Formula & Space group & Functional & Enthalpy of formation [eV per atom] \\
\hline
AgIn$_{2}$AsSe$_{2}$ & I$\bar{4}$m2 & DFT-r2SCAN & -0.48 \\
Sc3InTi2Zn2N2 & Fmmm & DFT-PBEsol & -0.76 \\
Pb6Sn2Te3SSe4 & Cm & SevenNet-0 (machine-learned potential) & -0.48 \\
YAlSi & P$\bar{6}$2m & r2SCAN+SOC & -0.60 \\